Simulation summary

Calculations on monoclinic HgAg₂GeSe₃S (Cm, no. 8) with r2SCAN+SOC (remark: The undoped crystal's own electrons and holes change the coefficient by 10 μV/K or more up to 10¹⁹ per cm³ at 600 K and up to 10²⁰ at 900 K, and the second set's often at heavier doping and lower temperature too. Those values, of which some even have their sign reversed, hang on the gap, and on giving electrons and holes the same relaxation time. r2SCAN usually makes a gap too narrow. HSE06 gives these bands a gap of 0.82 eV) yield a Seebeck coefficient along the most conductive principal axis at 300 K without doping of -238 μV/K, a Seebeck coefficient along the most conductive principal axis at 600 K without doping of -156 μV/K, a Seebeck coefficient along the most conductive principal axis at 900 K without doping of -120 μV/K, a Seebeck coeff. (intrinsic, 2nd most conductive direction, 300 K) of -428 μV/K, a Seebeck coeff. (intrinsic, 2nd most conductive direction, 600 K) of -215 μV/K and a Seebeck coeff. (intrinsic, 2nd most conductive direction, 900 K) of -142 μV/K.
Calculations on Sc2SeS2 (Immm) with r2SCAN yield an electron polaron coupling constant α of 1.05, an electron polaron binding energy Ep of 46 meV, a polaron-renormalized electron effective mass of 0.63 m_e, a Frohlich coupling strength for holes of 0.882, a polaron binding energy for holes of 39 meV and a hole effective mass including the polaron correction of 0.44 m_e.
With r2SCAN, we obtain for rhombohedral SrGeB₂O₆ (R-3, no. 148) (300 K) a lattice thermal conductivity of 9.8 W/mK, a lattice contribution to thermal conductivity in the isotopically pure limit of 9.9 W/mK, a κL at 100 nm grain size of 6.1 W/mK, a lattice thermal diffusivity of 4.1 mm²/s, a CV/V of 2.38 MJ/(m³ K) and a heat-capacity-weighted relative anharmonic linewidth (% of phonon frequency) of 1.3.
Calculations on triclinic lithium diarsenate (P-1, no. 2) with HSE06 yield a high-frequency dielectric constant ε∞ of 2.54, a real part of the refractive index of 1.60, a double refraction of 0.054, a normal-incidence reflectance below the band gap of 0.053 and an αel of 12.2 Å³ per formula unit.
With r2SCAN, we obtain for CaSnRuO6 (P-31c) (remark: without LO-TO splitting) a highest-frequency Γ mode without LO–TO splitting of 686 cm-1.
Calculations on monoclinic GaInAg₂Te₂Se₂ (C2, no. 5) (300 K) with r2SCAN+rVV10 yield a wavenumber below which modes carry 50% of the heat in a polycrystal with 100 nm grains of 34 cm-1 and a wavenumber below which modes carry 90% of the heat in a polycrystal with 100 nm grains of 86 cm-1.
With r2SCAN+U, we obtain for trigonal barium chromium niobium oxide (Ba₃CrNb₂O₉) (P-3m1, no. 164) (600 K) (remark: metallic, and in good metals electrons carry most of the heat; the lattice part leaves out scattering by electrons, so may be too high) a κph ∥ a of 4.6 W/mK, a LTC along the b-axis of 4.6 W/mK and a lattice thermal conductivity along the c axis of 4.7 W/mK.
With r2SCAN, we obtain for monoclinic Ba₂SiO₂S₂ (P2₁/m, no. 11) a phonon cutoff frequency of 938 cm-1, a highest zone-centre LO frequency of 938 cm-1, a phonon band centre of 279 cm-1, a Debye characteristic temperature from the first moment of the phonon spectrum of 536 K, a largest phonon band gap of 237 cm-1 and a vibrational energy at 0 K of 51.9 meV atom⁻¹.
Calculations on tetragonal Sm₃Si₆N₁₁ (P4bm, no. 100) with r2SCAN yield an average vibrational frequency of the samarium atoms of 132 cm-1, an average vibrational frequency of the silicon atoms of 542 cm-1 and an average vibrational frequency of the nitrogen atoms of 609 cm-1.
Calculations on hexagonal intermetallic YMgZn (P-62m, no. 189) with r2SCAN yield an electron–phonon coupling constant λ of 0.46, a share of the total EPC constant due to the three lowest-frequency phonon branches of 28 %, a Tc of 0.59 K, an anisotropic Tc of 0.65 K, a critical temperature Tc estimated with McMillan's equation of 0.69 K and a critical temperature Tc estimated with the Allen–Dynes equation of 0.70 K.
With r2SCAN, we obtain for tetragonal SnBe₂SiAs₄ (I-4, no. 82) a highest polar longitudinal optical phonon frequency of 552 cm-1.
With r2SCAN+SOC, we obtain for orthorhombic calcium gallium arsenide (Ca₃GaAs₃) (Pnma, no. 62) (remark: The undoped crystal's own electrons and holes change the coefficient by 10 μV/K or more up to 10¹⁹ per cm³ at 900 K, and the second set's often at heavier doping and lower temperature too. Those values hang on the gap, and on giving electrons and holes the same relaxation time. r2SCAN usually makes a gap too narrow. HSE06 gives these bands a gap of 0.95 eV) an undoped thermopower at 600 K with ∇T along a of -188 μV/K, an undoped thermopower at 900 K with ∇T along a of -129 μV/K, a b-axis Seebeck coefficient αb (undoped, T = 600 K) of -350 μV/K, a b-axis Seebeck coefficient αb (undoped, T = 900 K) of -317 μV/K, a c-axis Seebeck coefficient αc (undoped, T = 600 K) of 499 μV/K and a c-axis Seebeck coefficient αc (undoped, T = 900 K) of 376 μV/K.
Calculations on rhombohedral scandium gallium chromium oxide (ScGaCr₂O₆) (R3, no. 146) (300 K) with r2SCAN+U yield a lattice thermal conductivity of 17 W/mK, a lattice contribution to thermal conductivity in the isotopically pure limit of 17 W/mK, a κL at 100 nm grain size of 9.0 W/mK, a lattice thermal diffusivity of 5.6 mm²/s, a CV/V of 2.98 MJ/(m³ K) and a heat-capacity-weighted relative anharmonic linewidth (% of phonon frequency) of 1.2.
Calculations on SrBr2·6H2O (P321) with r2SCAN and r2SCAN+rVV10 (remark: signs depend on the cell's orientation) yield a 11 component of the linear electro-optic tensor r of -0.79 pm/V and a 41 component of the linear electro-optic tensor r of -0.64 pm/V.
With r2SCAN+SOC, we obtain for holes in BaCaAs2O7 (P-1) (remark: The holes are so heavy that they may hop rather than move in bands, which the calculation assumes) a maximum PF/τ at 300 K of 7.3 ×10¹⁰ W/(m K² s), a maximum PF/τ at 600 K of 8.0 ×10¹⁰ W/(m K² s) and a maximum PF/τ at 900 K of 7.9 ×10¹⁰ W/(m K² s).
With r2SCAN+U, we obtain for rhombohedral Sr₃VB₃O₉ (R-3, no. 148) (300 K) a κL ∥ a (within one 100 nm grain) of 1.6 W/mK, a b-axis κph within one 100 nm crystallite of 1.6 W/mK and a c-axis lattice thermal conductivity of a single 100 nm grain of 2.4 W/mK.